Computed values

DFT (LDA) run on B4CO4 (space group #82) finished: effective mass of electrons = 0.54 mₑ
mTASK run on PbSiS4 (space group #82) finished: effective mass of electrons = 0.75 mₑ